Simulation summary

Within G0W0@ωB97X-D3(BJ)//ωB97X-D3(BJ), gaseous SbCl3(NMe3) (name: trichloro(trimethylamine)antimony) (remark: not checked against measurements) is found to have a BE of occupied level 20 (levels counted from the highest, degeneracies grouped) of 25.3 eV and a BE of occupied level 21 (levels counted from the highest, degeneracies grouped) of 29.6 eV.
gaseous AlMe2(Me-amd) (name: (N,N'-dimethylacetamidinato)dimethylaluminium) was studied in G0W0@ωB97X-D3(BJ)//ωB97X-D3(BJ) (remark: not checked against measurements), where its BE of occupied level 20 (levels counted from the highest, degeneracies grouped) equals 24.1 eV, its BE of occupied level 21 (levels counted from the highest, degeneracies grouped) equals 26.9 eV and its BE of occupied level 22 (levels counted from the highest, degeneracies grouped) equals 29.6 eV.